DFT results

amorphous SiO2 with 4.1 OH per nm², tetrakis(dimethylamido)titanium adsorbed on a full inhibitor layer of acetic acid (bound by AcOH + OH* → C2H3O2* + H2O; 3.4 per nm²), less one molecule per cell,, 1.45 nm² cell, gas at 10 Pa
functional: transition-state theory on r2SCAN+rVV10
remark: not checked against measurements; one patch of a glass that a learned potential made; the slab has a lower form; with estimated vibrations
log10 of the equilibrium fractional coverage by the intact molecule at 250 °C, ignoring reactions: -7.9

bare ruthenium(0001), RuO4 adsorbed on a full inhibitor layer of 1,2,4-triazole (bound by triazole → C2H3N3*; 3.8 per nm²), 1.57 nm² cell, gas at 10 Pa
functional: transition-state theory on optB88-vdW//r2SCAN+rVV10
remark: not checked against measurements; with estimated vibrations
log10 of the equilibrium fractional coverage by the intact molecule at 250 °C, ignoring reactions: 0.0